[r2SCAN] InAlP2 (P-4m2), Au on In's site: Q_Bader(Au), q = +1 = -0.11 e, Q_Bader(Au), q = -1 = -0.16 e, Q_Bader(Au), q = -2 = -0.22 e